Calculated properties

Calculations on the Ti–vacancy complex (Ti$_{Hf}$–V$_{O}$) in monoclinic HfO$_2$ (space group P2$_1$/c) (charge +1, spin 1/2, on the O site with 3 Hf at a mean 2.08 Å, about C1 symmetry, nucleus: O with 2 Hf at 2.00 to 2.10 Å and 1 Ti at 2.11 Å, 2.11 Å from the atom with the most spin) with PBEsol on HSE06 geometries yield an isotropic ¹⁷O hyperfine coupling a of 3.84 MHz, an axial ¹⁷O hyperfine coupling b (A∥ = a + 2b) of -2.52 MHz, a quadrupole coupling eQVzz/h of ¹⁷O of 1.73 MHz and a net spin on the atom (in its Voronoi cell) of 0.027 electrons.